| Compound | Space group | System | expt. | Theory | Remark | Result |
|---|---|---|---|---|---|---|
| In₂SiS₃ | P1̄ | - | - | HSE06+SOC | - | undoped Seebeck coefficient at 900 K in the density-of-states scattering model -220 uV/K |
| BaAg2ZrS4 | I222 | - | - | r²SCAN | - | powder SHG coefficient 19.3 pm/V; d_max for E(2ω) ∥ E(ω) 26.3 pm/V; nonlinear optical Miller delta δM 0.115 pm/V |
| In₂AsP | I4̄2d | holes | - | r2SCAN+SOC | The undoped crystal's own electrons and holes change the coefficient by 10 μV/K or more up to 10¹⁸ per cm³ at 600 K and up to 10¹⁹ at 900 K, and the second set's often at heavier doping and lower temperature too. Those values hang on the gap, and on giving electrons and holes the same relaxation time. r2SCAN usually makes a gap too narrow. HSE06 gives these bands a gap of 0.88 eV | Seebeck coefficient (1e+18 cm⁻³ doping, 300 K) 467 uV/K; Seebeck coefficient (1e+19 cm⁻³ doping, 300 K) 275 uV/K; Seebeck coefficient (1e+20 cm⁻³ doping, 300 K) 120 uV/K; Seebeck coefficient (1e+21 cm⁻³ doping, 300 K) 45 uV/K |
| zinc-blende BeS | F-43m | - | - | r²SCAN | - | averaged Be self-IFC 148 N/m; averaged S self-IFC 199 N/m |
| Ag₂SeO₄ | Fddd | - | - | r²SCAN | - | wavenumber ν̃ of the most intense IR line 804 cm⁻¹; integrated intensity of the strongest infrared absorption band 582 km/mol; IR intensity summed over all modes 2493 km/mol; frequency of the highest polar LO mode 853 cm⁻¹ |
| Rb₄SnO₄ | P1̄ | - | - | r²SCAN | - | Rb a-axis RMS displacement at 298 K 0.141 Å; b-axis RMS displacement of Rb at 298 K 0.147 Å; u_rms,∥c(Rb, 298 K) 0.153 Å; Sn a-axis RMS displacement at 298 K 0.103 Å; b-axis RMS displacement of Sn at 298 K 0.105 Å; u_rms,∥c(Sn, 298 K) 0.110 Å |
| Ti₃W | Cmcm | - | - | PBEsol+SOC | - | a-axis plasma energy 3.6 eV; plasma frequency along the b axis 3.8 eV; plasma energy along the c axis 3.5 eV |
| SiH | P3̄m1 | - | - | r2SCAN+rVV10 | - | phonon cut-off frequency ν_max 2205 cm⁻¹; ⟨ωph⟩ 718 cm⁻¹; θD (from mean phonon frequency) 1377 K; largest gap in the vibrational density of states (VDOS) 1391 cm⁻¹; ZPVE 133.5 meV/atom; specific heat at constant volume at 298 K 0.987 kJ/(kg K) |
| LaIrSbO₆ | P312 | - | - | PBEsol+U | - | optical permittivity ε_opt 5.88; ionic dielectric constant 9.71; optical index n 2.42; double refraction 0.384; below-bandgap Fresnel reflectance 0.173; αel 18.4 Å³ per formula unit |
| graţianite (Bi₂MnS₄) | - | - | - | r2SCAN and PBEsol+U | - | wavenumber ν̃ of the most intense IR line 114 cm⁻¹; integrated intensity of the strongest infrared absorption band 1078 km/mol; IR intensity summed over all modes 4761 km/mol; frequency of the highest polar LO mode 303 cm⁻¹ |
| SrCa₂BN₃ | P4/mmm | - | - | r2SCAN+SOC | The undoped crystal's own electrons and holes change the coefficient by 10 μV/K or more up to 10¹⁹ per cm³ at 600 K and up to 10¹⁹ at 900 K, and the second set's often at heavier doping and lower temperature too. Those values, of which some even have their sign reversed, hang on the gap, and on giving electrons and holes the same relaxation time. r2SCAN usually makes a gap too narrow. HSE06 gives these bands a gap of 0.87 eV | a-axis Seebeck coefficient αa (undoped, T = 300 K) 16 uV/K; a-axis Seebeck coefficient αa (undoped, T = 600 K) 39 uV/K; a-axis Seebeck coefficient αa (undoped, T = 900 K) 45 uV/K; undoped c-axis Seebeck coefficient at room temperature -883 uV/K; undoped c-axis Seebeck coefficient at 600 K -501 uV/K; undoped c-axis Seebeck coefficient at 900 K -377 uV/K |
| CdInAsS | R3m | electrons | - | r2SCAN+SOC | The undoped crystal's own electrons and holes change the coefficient by 10 μV/K or more up to 10¹⁸ per cm³ at 900 K, and the second set's often at heavier doping and lower temperature too. Those values hang on the gap, and on giving electrons and holes the same relaxation time. r2SCAN usually makes a gap too narrow. HSE06 gives these bands a gap of 0.80 eV | Seebeck coefficient (1e+18 cm⁻³ doping, 900 K) -248 uV/K; Seebeck coefficient (1e+19 cm⁻³ doping, 900 K) -148 uV/K |
| Ge(SO₄)₂ | C2/c | - | Ge(SO4)2 (phase not stated): density = 3.92 g/cm³ | r2SCAN+rVV10 | - | energy above the hull (EAH) 67 meV/atom; atomization energy per atom 4.37 eV/atom; density 3.11 g/cm^3 |
| cubic BaZrO₃ | - | conduction electrons | - | r2SCAN+SOC | - | highest power factor normalised by the relaxation time at room temperature with a Seebeck coefficient of magnitude no less than 100 microvolts per K 13 ×10¹⁰ W/(m K² s) |
| LuAu₂ | I4/mmm | - | - | r²SCAN | - | lutetium phonon band centre 110 cm⁻¹; gold phonon band centre 81 cm⁻¹ |
| HgCd₃Se₄ | Pmn2₁ | - | - | r2SCAN and r2SCAN+rVV10 | - | optical permittivity ε_opt 7.40; ionic dielectric constant 4.57; optical index n 2.72; double refraction 0.010; below-bandgap Fresnel reflectance 0.214; αel 37.1 Å³ per formula unit |